* SiH2Cl2(ads) → SiHCl2(ads) + H(ads) on C54 TiSi2(111) (Si termination, C6H6 precoverage 1.7 nm⁻²), 1.82 nm² of surface per periodic cell: harmonic transition-state theory on r2SCAN+rVV10//rev-vdW-DF2 (remark: the same calculation in rev-vdW-DF2 missed its lab check on clean surfaces' barriers; it may split as it lands) 200 °C forward rate constant, log10(k/s⁻¹) 11.9, 300 °C forward rate constant, log10(k/s⁻¹) 12.1, 400 °C forward rate constant, log10(k/s⁻¹) 12.2
* amorphous SiO2 surface with 4.1 OH groups per square nanometer, reaction (O)2Zr(NMe2)2* + H2O → (O)2Zr(NMe2)(OH)* + HNMe2 (co-reactant's ligand exchange; following O-H* + Zr(NMe2)4 → O-Zr(NMe2)3* + HNMe2 and then O-H* + O-Zr(NMe2)3* → (O)2Zr(NMe2)2* + HNMe2; the grafted Zr is bonded to two O and one OH of the surface), calculated in a cell of 1.45 square nanometers: HSE06-D3(BJ)//r2SCAN+rVV10 (remark: one patch of a glass that a learned potential made) lowest unoccupied orbital energy of the slab on the vacuum scale after the step, once any gaseous product has left -1.18 eV
* diamond(111), with one H on each top C atom, ordered monolayer of the alkyne C14H26 (C-H* + R-C≡CH → C-CH=CHR*, R = dodecyl), 3.65 molecules per nm², 1 per cell: BEEF-vdW on rev-vdW-DF2 geometries (remark: not checked against measurements) grafting energy per molecule from the vapour onto the ungrafted surface (favourable when negative) -1.66 eV
* O atom in an interstitial position near the boundary between monoclinic HfO2(001) and amorphous SiO2, 0.1 Å deep in monoclinic HfO2 as measured from interface 1, binding 1 O when charged +2 and 2 Si when charged -2: HSE06 (remark: one site in one model; the defect moves or rebonds away from this site; its depth differs with its charge) net spin moment, q = +2 2 μB, d(O–O), shortest bond of the O atom, q = +2 1.191 Å, IAO charge on the oxygen atom (q = +2) 0.01 e, largest Hirshfeld atomic magnetic moment, on O, in charge state +2 0.99 μB
* cyclo[C(CH2CH)CHCHCHCH]* → cyclo[C(CH2C)CHCHCHCH]* + H* on Ir(100): harmonic transition-state theory on RPBE//rev-vdW-DF2 200 °C forward rate constant, log10(k/s⁻¹) 6.8, 300 °C forward rate constant, log10(k/s⁻¹) 7.9, 400 °C forward rate constant, log10(k/s⁻¹) 8.7, log10 of the backward rate constant in site⁻¹ s⁻¹ at 300 °C and unit coverages 6.0
* adsorbate-free Pd(111), reaction SiH4 → SiH3* + H* (dissociative adsorption), cell cross-section 1.05 nm² parallel to the surface: r2SCAN+rVV10 (remark: not checked against measurements; r2SCAN+rVV10's magnetism here may be an artefact) reaction energy from separated reactants to product -2.58 eV, energy change from the separated reactants to the product, at the best site located -2.66 eV
* Al(Me-amd)(C2H5)2* → Al(Me-amd)(C2H5)* + C2H5* on the Al/Sc-terminated Al3Sc(111) surface, Me-amd: N,N'-dimethylacetamidinate: harmonic transition-state theory on rev-vdW-DF2 (remark: this method missed its lab check on barriers) log10 of the reaction probability per incident gas molecule at 300 °C -0.8
* HfH(NH2)(a) → Hf(NH2)(a) + H(a) on HfN(100)-Hf/N: optB88-vdW//rev-vdW-DF2 (remark: this method puts whole depositions too far uphill) reaction energy with each species adsorbed separately 0.94 eV